compound, system, functional, remark, log10 of the backward rate constant in site⁻¹ s⁻¹ at 300 °C and unit coverages
reaction SiH4* → SiH3* + H* on Si-terminated tetragonal MoSi2(112) precovered with 3.6 (Cp) per nm², 1.65 nm² cell, harmonic transition-state theory on rev-vdW-DF2, "this method missed its lab check on clean surfaces' barriers; the layer rearranges into a higher form than its reference, and a lower one may exist; the barrier may be too high, as the path starts above the reactants' lowest state; the search may have missed a lower arrangement of the layer", 1.9